According to r²SCAN, Au6ScY (C2/m, #12) has an optical reflectivity R at 450 nm of 40 %, an optical reflectivity R at 550 nm of 51 %, an optical reflectivity R at 633 nm of 56 % and an optical reflectivity R at 650 nm of 58 %.
According to r²SCAN, Co5Fe3 (I4mm, #107) has a N(EF) of 0.72 per eV per atom.
According to r²SCAN+rVV10, PtBa2Se (R-3m, #166) has a B0 of 41 GPa.
According to r²SCAN, Sr2Ni4BiSb3 (P-4m2) has an optical reflectivity R at 450 nm of 31 %, an optical reflectivity R at 550 nm of 35 %, an optical reflectivity R at 633 nm of 47 % and an optical reflectivity R at 650 nm of 49 %.
At the r²SCAN+rVV10 level, As2Te2S (R-3m) shows an As 4s orbital occupancy per atom of 1.9, a band center ε_4s − E_VBM of occupied As states of -10.40 eV, an As 4p orbital occupancy per atom of 2.9, a Te 5s orbital occupancy per atom of 1.9, a band center ε_5s − E_VBM of occupied Te states of -11.05 eV and a Te 5p orbital occupancy per atom of 4.1.
At the r²SCAN+U+rVV10 level, MoCu2CsBr8 (C2/m, #12) shows an enthalpy of formation of -0.78 eV atom⁻¹.
At the r²SCAN level, MgHf4In5 (P4/mmm) shows a Bader partial charge averaged over Mg sites of 1.50 e, a Bader partial charge averaged over Hf sites of 0.78 e and a Bader partial charge averaged over In sites of -0.92 e.
According to r²SCAN, Sn2Ag5Sr (Immm, #71) has a Vzz(Sr) of -2.40 ×10²¹ V/m², a Sr-site field-gradient asymmetry parameter of 0.38, an abs(CQ) for Sr of 17.7 MHz, a Sr NQR frequency ν_NQR (highest line) of 2.91 MHz, a Vzz(Sn) of -7.58 ×10²¹ V/m² and a Sn-site field-gradient asymmetry parameter of 0.42.
According to r²SCAN+rVV10, AuGe2S2 (C2/m, #12) has an unscreened intraband plasma energy of 2.39 eV, a lowest principal unscreened plasma frequency of 0.84 eV, a first (lowest) plasmon energy of 18.23 eV, a solar absorptivity of the opaque material of 62 %, a T_vis of a 10 nm film of 37 % and a hyperbolic window width of 0.24 eV.
At the HSE level, Ca3PtBi2 (Pnma) shows a theoretical band gap of 0.23 eV.
According to r²SCAN+rVV10, gadolinium oxynitrate (Aem2, #39) has a net magnetization of 0.00 Bohr magnetons per atom.
At the r²SCAN level, CoZr4P (P4/mcc, #124) shows an average Bader volume per Zr atom of 17.9 Å³, an average Bader volume per Co atom of 19.3 Å³ and an average Bader volume per P atom of 20.6 Å³.
According to HSE, KSr3IrO6 (R-3c) has a largest unsigned sphere-projected magnetic moment among iridium sites of 0.93 Bohr magnetons.
According to r²SCAN+rVV10, lüneburgite (Mg3[BPO4(OH)3]2·6H2O) has a density-of-states mass md* for holes of 12 m0, an effective valence band density of states (300 K) of 9.8e+20 per cm³ and a VB1–VB2 splitting of 0.01 eV.
According to r²SCAN, Ag2Mg2AsO6 (C2/m) has a mean-field critical temperature of 77 K, a Weiss temperature θW of 77 K and an energy width of the spin-wave spectrum of 280 meV.
According to r²SCAN, InLa2 (Cmcm, #63) has a shortest La–In distance of 3.39 Å.
According to r²SCAN, CuPt3Sc4 (R-3m, #166) has an enthalpy of formation of -1.08 eV atom⁻¹.
According to r²SCAN+rVV10, MnLiFrS2 (I-4m2, #119) has an atomic volume of 24.1 Å³ per atom.
At the r²SCAN level, Na3ReO6H2 (P2_1/m, #11) shows a Re 5d orbital occupancy per atom of 3.8, a band center ε_5d − E_VBM of occupied Re states of -4.42 eV, an O 2p orbital occupancy per atom of 4.9, a band center ε_2p − E_VBM of occupied O states of -1.89 eV, a H 1s orbital occupancy per atom of 0.3 and a band center ε_1s − E_VBM of occupied H states of -4.77 eV.
According to r²SCAN, Au2Zn3Ga (Pmc21) has an Au 5d orbital occupancy per atom of 9.7, a centre of gravity of the occupied Au 5d states with respect to the Fermi energy of -5.40 eV, a Zn 3d orbital occupancy per atom of 10, a centre of gravity of the occupied Zn 3d states with respect to the Fermi energy of -7.78 eV, a Ga 4s orbital occupancy per atom of 1.5 and a centre of gravity of the occupied Ga 4s states with respect to the Fermi energy of -6.18 eV.
According to r²SCAN, CdNaK2F6 (P2_1/c, #14) has a magnetization of 0.074 T and a Fermi-level spin polarization of -100 %.
At the r²SCAN level, Ga2Rh8V (C2/m, #12) shows an ε1 at 633 nm of -17 and an imaginary permittivity ε″ at 633 nm of 41.
At the r²SCAN level, Zr2CN (P4/mmm, #123) shows a Drude plasma energy ħΩ_p of 6.16 eV, a Fermi-surface rms average of vF of 8.79 ×10⁵ m/s, a ρ·λ of 11.5 ×10⁻¹⁶ Ω m², a plasma frequency along the direction where it is lowest of 6.02 eV, an ωp,max of 6.44 eV and a product of bulk resistivity and mean free path (ρ0λ) along the optimal axis of 10.9 ×10⁻¹⁶ Ω m².
According to r²SCAN+rVV10, GaIn2Se4 (I-42m, #121) has an imaginary part of the interband dielectric function at 0.5 eV of 1.1, an imaginary part of the interband dielectric function at 0.75 eV of 0.76, an imaginary part of the interband dielectric function at 1 eV of 0.73, an imaginary part of the interband dielectric function at 1.25 eV of 0.92, an imaginary part of the interband dielectric function at 1.5 eV of 1.6 and an imaginary part of the interband dielectric function at 2 eV of 0.91.